{"formula": "Ni(N2H5)2(SO4)2 (nickel hydrazinium sulfate)", "sg": "P-1", "xc": "r2SCAN+U+rVV10", "compression modulus [GPa]": 52}